| crystal | space group | system | method | remark | resonance frequency for phonon scattering [THz] |
|---|---|---|---|---|---|
| 3C-SiC | F-43m | In on Si's site, charge -1 | PBEsol (partly with r2SCAN force constants) + T-matrix | not checked against measurements; the defect's scattering is probably a little low; a weak resonance can come from the cell's size; from a small supercell, whose images affect the defect strongly | 4.2 |
| zinc-blende InAs | F-43m | Sn on In's site, charge +1 | PBEsol (partly with r2SCAN force constants) + T-matrix | not checked against measurements; the defect's scattering is probably a little low; a weak resonance can come from the cell's size; the host's gap nearly or wholly closes in this functional | 2.2 |
| zinc-blende Ge0.5Si0.5 | - | zinc at the silicon position, ordered cell, defect charge -2 | HSE06 (partly with r2SCAN force constants) + T-matrix | not checked against measurements; the real, disordered material conducts heat much less well | 2.3 |
| α-Al2O3 | R-3c | Fe on Al's site, neutral, 5 unpaired electrons | PBEsol (partly with r2SCAN force constants) + T-matrix | not checked against measurements; leaves out scattering by the defect's spin or reorientation | 5.6 |
| β-Si3N4 | P63/m | Sb on Si's site, charge +1 | r2SCAN + T-matrix | not checked against measurements; the defect's scattering is probably a little low; a weak resonance can come from the cell's size; this method makes the pure crystal's conductivity far too high | 4.4 |
| Si | - | platinum interstitial, zero net charge | PBEsol (partly with r2SCAN force constants) + T-matrix | not checked against measurements; from a small supercell, whose images affect the defect strongly; rough, as an atom is too loosely held to be harmonic; rough, as it relaxed to another structure than r2SCAN's; that move may be an artifact of one k-point; rough, as its distortion may be an artifact of one k-point | 0.87 |
| cubic diamond (C) | - | silicon interstitial, net charge: -1, unpaired electrons: 1 | r2SCAN + T-matrix | not checked against measurements; leaves out scattering by the defect's spin or reorientation | 8.1 |
| wurtzite GaN | P63mc | Mg on Ga's site, charge -1 | PBEsol (partly with r2SCAN force constants) + T-matrix | not checked against measurements; the defect's scattering is probably a little low; a weak resonance can come from the cell's size | 7.3 |
| AlN | - | iron interstitial, charge q = 0, 2S = 2 | HSE06 (partly with r2SCAN force constants) + T-matrix | not checked against measurements; leaves out scattering by the defect's spin or reorientation | 4.0 |
| cubic BAs | - | germanium at the boron position, charge state +1 | PBEsol (partly with r2SCAN force constants) + T-matrix | not checked against measurements; from a small supercell, whose images affect the defect strongly | 3.5 |
| Ge | - | hydrogen interstitial, charge state +1 | r2SCAN + T-matrix | not checked against measurements; rough, as an atom is too loosely held to be harmonic | 1.9 |
| zinc-blende AlAs | F-43m | B on As's site, charge -2 | HSE06 (partly with r2SCAN force constants) + T-matrix | not checked against measurements; the defect's scattering is probably a little low; a weak resonance can come from the cell's size | 4.5 |
| MgO | - | arsenic at the oxygen position, charge state -1 | HSE06 (partly with r2SCAN force constants) + T-matrix | not checked against measurements; the defect's scattering is probably a little low; a weak resonance can come from the cell's size | 4.6 |
| ZnInGaO4 | R3m | nitrogen at the oxygen position, ordered structural model, O site with 3 Ga and 1 Zn nearest neighbors, q = -1 | HSE06 (partly with r2SCAN force constants) + T-matrix | not checked against measurements; the defect's scattering is probably a little low; a weak resonance can come from the cell's size; the real, disordered material conducts heat much less well | 2.5 |
| zinc-blende InP | F-43m | interstitial F, charge -1 | r2SCAN + T-matrix | not checked against measurements; the defect's scattering is probably a little low; a weak resonance can come from the cell's size | 3.1 |
| AlSb | - | nitrogen at the antimony position, zero net charge | PBEsol (partly with r2SCAN force constants) + T-matrix | not checked against measurements | 2.9 |
| GaAs | - | boron at the arsenic position, charge state -2 | HSE06 (partly with r2SCAN force constants) + T-matrix | not checked against measurements; the defect's scattering is probably a little low; a weak resonance can come from the cell's size | 3.7 |
| zinc-blende AlP | F-43m | boron at the aluminum position, zero net charge | HSE06 (partly with r2SCAN force constants) + T-matrix | not checked against measurements | 6.6 |